DFT results

With r2SCAN+rVV10, we obtain for the reaction O-SiH2(SiH3)* + NH3 → O-SiH2(NH2)* + SiH4 (co-reactant's ligand exchange; following O-H* + Si3H8 → O-SiH2(SiH3)* + SiH4; the grafted Si is bonded to one O of the surface) on (101)-oriented alpha-cristobalite SiO2 with a silanol number of 4.9 OH/nm2 (all single silanols) (calculated in a cell of 1.63 square nanometers) (remark: not checked against measurements) a binding energy of the reactant to the surface (negative if bound) of -0.79 eV, a net energy change from isolated reactants to isolated products of -0.61 eV, a reaction energy from separated reactants to separated products at the most favorable site found of -1.01 eV, a reaction energy ΔEr before product desorption, referenced to the separated reactants of -0.86 eV and a ΔE for desorption of the volatile product of 0.25 eV.